Calculated properties

According to r2SCAN, an O atom (bonded to 2 Ga and 1 Zn; 3.57 Å from the defect) at an O vacancy holding two H (charge +2; as one H on metal and a hydroxyl; the missing O was bonded to 1 Ga and 3 Zn; nearest metals Zn at 1.8 Å, Zn at 1.9 Å, Zn at 2.7 Å, Ga at 3.1 Å and In at 3.4 Å) in non-crystalline InGaZnO4 (remark: such values missed their lab check; a learned potential made the glass) has a C_Q(¹⁷O) of 3.75 MHz and an electric field gradient asymmetry parameter of 0.67.